Calculated properties

ReWSe4 (space group P-3m1), at 6 GPa by LDA+SOC -> D(E) averaged from about 0.4 eV below to about 0.4 eV above E_F 0.465 states/eV per atom
orthorhombic Pb3SnIn2Fe6 (space group No. 44), under 6 GPa by HSE12 (remark: not the ground state) -> D(E) averaged from about 0.4 eV below to about 0.4 eV above E_F 0.289 states/eV per atom, near-E_F spin polarization -8.81 %, maximum spin magnetic moment on a single atom 2.978 Bohr magnetons
orthorhombic Ir3CoLa2B4C2 (space group No. 21) by r2SCAN-L -> D(E) averaged from about 0.4 eV below to about 0.4 eV above E_F 0.568 states/eV per atom
TiMo2TaTe8 (space group Pmm2) by r2SCAN+rVV10 -> D(E) averaged from about 0.4 eV below to about 0.4 eV above E_F 0.584 states/eV per atom
trigonal Co3Mn8Nb (space group No. 156) by r²SCAN (remark: doubtful) -> D(E) averaged from about 0.4 eV below to about 0.4 eV above E_F 0.794 states/eV per atom, near-E_F spin polarization -10.00 %, C11 52.79 GPa, C12 -64.10 GPa, C13 50.47 GPa, C33 221.9 GPa
Ti8CoZn3 (space group P4/mmm), +3% shear strain between [110] and [001] by BEEF-vdW -> D(E) averaged from about 0.4 eV below to about 0.4 eV above E_F 0.904 states/eV per atom, near-E_F spin polarization -0.23 %, maximum spin magnetic moment on a single atom 0.615 Bohr magnetons
triclinic PdNiCo2Fe (space group No. 1) by r²SCAN -> D(E) averaged from about 0.4 eV below to about 0.4 eV above E_F 0.861 states/eV per atom, near-E_F spin polarization -70.30 %, maximum spin magnetic moment on a single atom 2.917 Bohr magnetons
trigonal NbHf3Se7Te (space group No. 156) by optB88-vdW -> D(E) averaged from about 0.4 eV below to about 0.4 eV above E_F 0.272 states/eV per atom
monoclinic Co2Ti5 (space group No. 15), under 5 GPa by LDA (remark: doubtful: the cell's symmetry or starting geometry may have kept it from a lower structure) -> D(E) averaged from about 0.4 eV below to about 0.4 eV above E_F 1.091 states/eV per atom
orthorhombic NbCr2TiO8 (space group No. 21), under 6 GPa by r²SCAN -> D(E) averaged from about 0.4 eV below to about 0.4 eV above E_F 0.178 states/eV per atom, near-E_F spin polarization 100 %, maximum spin magnetic moment on a single atom 2.460 Bohr magnetons
trigonal GeSn3S6Te2 (space group No. 156) by r2SCAN-L -> D(E) averaged from about 0.4 eV below to about 0.4 eV above E_F 0.255 states/eV per atom
hexagonal Lu5Sb3S (space group No. 193) by SCAN+rVV10 -> D(E) averaged from about 0.4 eV below to about 0.4 eV above E_F 0.546 states/eV per atom
monoclinic Mo3TiSSe7 (space group No. 8), under 4 GPa by rev-vdW-DF2 -> D(E) averaged from about 0.4 eV below to about 0.4 eV above E_F 0.350 states/eV per atom
orthorhombic Ga2MnSbO8 (space group No. 65), under 5 GPa by GGA-PBEsol -> D(E) averaged from about 0.4 eV below to about 0.4 eV above E_F 0.241 states/eV per atom, near-E_F spin polarization 75.55 %, maximum spin magnetic moment on a single atom 1.922 Bohr magnetons
FeRh2In (space group P4/mmm), spins parallel by r²SCAN -> D(E) averaged from about 0.4 eV below to about 0.4 eV above E_F 0.556 states/eV per atom, near-E_F spin polarization -50.79 %, maximum spin magnetic moment on a single atom 3.405 Bohr magnetons
rhombohedral Ir3TaO8 (space group No. 148) by r2SCAN+SOC -> D(E) averaged from about 0.4 eV below to about 0.4 eV above E_F 0.378 states/eV per atom